Simulation summary

Cu(acac) adsorbed on Al/Cu-terminated η2-CuAl(001) (axes b < c < a), acac: acetylacetonate by rev-vdW-DF2 → d_max(C-O) within the adsorbate 1.45 Å